{"compound": "rhombohedral ordered Sc0.5In0.5N", "space_group": "R-3m, no. 166", "system": "at a pressure of 5 GPa", "method": "PET-OMAD-S (machine-learned potential)", "volume per atom [Å3/atom]": 12}
{"compound": "monoclinic InSeS", "space_group": "P21/c, no. 14", "method": "PET-OMat-S (machine-learned potential)", "frequency of the lowest Γ-point optical mode (negative values denote imaginary frequencies) [1/cm]": 34.63}
{"compound": "trigonal Al6As5N", "space_group": "P31m, no. 157", "method": "B1WC", "computed energy gap [eV]": 1.6}
{"compound": "Ca6MgCd3Ga2", "space_group": "I4mm", "method": "SevenNet-0 (machine-learned potential)", "bulk modulus [GPa]": 31}
{"compound": "SrCa2SSe2", "space_group": "Immm", "method": "vdW-DF3-opt1", "volume per atom [Å3/atom]": 26}
{"compound": "RuO2", "space_group": "P42/mnm", "method": "HISS", "DOS within ~0.2 eV of E_F [states/eV per atom]": 0.108}
{"compound": "Fe6CoNi2Pd3", "space_group": "C2/m", "method": "LDA", "DOS within ~0.4 eV of E_F [states/eV per atom]": 1.004, "spin polarization near the Fermi level [%]": -29.44, "highest spin magnetic moment among all atomic sites [μ_B]": 2.606}
{"compound": "monoclinic La6As2SbBi2P", "space_group": "C2/m, no. 12", "method": "LAK", "DOS within ~0.4 eV of E_F [states/eV per atom]": 0.143}
{"compound": "rhombohedral HfZr3Ni2Ga6", "space_group": "R3m, no. 160", "method": "PBEsol", "volume per atom [Å3/atom]": 16}
{"compound": "rhombohedral Ta2Mo2C3", "space_group": "R3m, no. 160", "method": "optPBE-vdW", "volume per atom [Å3/atom]": 12}
{"compound": "zinc-blende Si0.5Ge0.5", "system": "[110] axis strained uniaxially by +1.5%", "method": "r2SCAN", "frequency of the lowest Γ-point optical mode (negative values denote imaginary frequencies) [1/cm]": 408.1, "direction-averaged lattice contribution to the thermal conductivity at 300 K [W m-1 K-1]": 122.8, "directionally averaged lattice thermal conductivity at 300 K without isotope scattering [W m-1 K-1]": 186.2}
{"compound": "rhombohedral In2Al3As3Sb2", "space_group": "R3m, no. 160", "method": "HSE06", "formation energy per atom [eV atom⁻¹]": -0.3}
{"compound": "monoclinic Lu4N2TeSSe", "space_group": "Cm, no. 8", "method": "r2SCAN+D3(BJ)", "enthalpy of mixing ΔH_mix from the C2/m end members Lu4N2S2Se and Lu4N2Te2Se [meV/atom]": 23.52}
{"compound": "Sn2CSi5", "space_group": "P-42m", "method": "PBEsol", "formation energy per atom [eV atom⁻¹]": 0.4}
{"compound": "monoclinic RbKNa4H6", "space_group": "C2/m, no. 12", "method": "r2SCAN", "electron effective mass m* [m_0]": 0.67}
{"compound": "orthorhombic CaSn2", "space_group": "Cmcm, no. 63", "method": "AM05", "remark": "doubtful", "DOS within ~0.2 eV of E_F [states/eV per atom]": 0.606}
{"compound": "trigonal Zn2Al", "space_group": "P-3m1, no. 164", "method": "r2SCAN-L", "volume per atom [Å3/atom]": 15}
{"compound": "tetragonal BeZnGe2Bi4", "space_group": "I-4, no. 82", "method": "HSE06", "DOS within ~0.2 eV of E_F [states/eV per atom]": 0.028}
{"compound": "Sr2Au", "space_group": "Cmce", "method": "LDA", "volume per atom [Å3/atom]": 39}
{"compound": "trigonal Ga2AlPSb2", "space_group": "P3m1, no. 156", "system": "lattice fixed to that of Ga2AlPAs2", "method": "r2SCAN", "mean nearest-neighbour distance [angstrom]": 2.383, "mean Sb-site bond distance (CN = 4) [angstrom]": 2.481}
{"compound": "cubic V4Co4SiGe3", "space_group": "P-43m, no. 215", "method": "GW (G₀W₀@PBEsol)", "computed energy gap [eV]": 1.0}
{"compound": "orthorhombic In3AlP3As", "space_group": "Amm2, no. 38", "system": "ε_biax = +2.4% in the (010) plane", "method": "DD-RSH-CAM", "computed energy gap [eV]": 1.3}
{"compound": "tetragonal Y3Li2Ag", "space_group": "P4/mmm, no. 123", "method": "WC", "volume per atom [Å3/atom]": 24}
{"compound": "ZnCdSi2Ge2O10", "space_group": "C2", "method": "MACE-MPA-0 (machine-learned potential)", "volume per atom [Å3/atom]": 11}